Simulation summary

Formula  Space group  Method  Magnetization M [Bohr magnetons per atom]
Cu5Pd2O8  Immm  r²SCAN  0.07